Simulation summary

We ran r²SCAN ΔSCF on a Hf atom (bonded to 4 O at 1.98 to 2.29 Å, 1 Al at 2.91 Å and 1 Ti at 3.27 Å; 2.6 Å into the monoclinic HfO2(001) from the electrode's outer plane) in a stack of monoclinic HfO2(001) film with Ti3AlC(001) top and bottom electrodes (remark: atoms' shifts narrowly missed their lab check; one small model of the interface; the stack's own moments are left out; a final state screened by an electron from the metal, up to 1 eV under the poorly screened one; the oxide's binding energies are probably too high) and found that its ΔBE (Hf 4f, Fermi-referenced solid minus vacuum-referenced HfF4 gas) is -9.02 eV.

When a Hf atom (bonded to 4 O at 2.03 to 2.17 Å and 3 W at 3.03 to 3.61 Å; 3.0 Å into the monoclinic HfO2(010) from the electrode's outer plane) in a stack of monoclinic HfO2(010) between W(110) electrodes is calculated with r²SCAN ΔSCF (remark: atoms' shifts narrowly missed their lab check; one small model of the interface; a final state screened by an electron from the metal, up to 1 eV under the poorly screened one; the oxide's binding energies are probably too high), the ΔBE (Hf 4f, Fermi-referenced solid minus vacuum-referenced HfF4 gas) is -9.08 eV.

When a Hf atom (bonded to 5 O at 1.94 to 2.27 Å and 1 F at 2.20 Å; bonded to the added F; 3.0 Å into the monoclinic HfO2(010) from the electrode's outer plane) at F on O's site (2.0 Å into the monoclinic HfO2(010) from the electrode's outer plane) in a stack of monoclinic HfO2(010) between TiN(001) electrodes with 3.7 more O per nm² is calculated with r²SCAN ΔSCF (remark: atoms' shifts narrowly missed their lab check; one small model of the interface; a final state screened by an electron from the metal, up to 1 eV under the poorly screened one; the oxide's binding energies are probably too high), the ΔBE (Hf 4f, Fermi-referenced solid minus vacuum-referenced HfF4 gas) is -8.38 eV.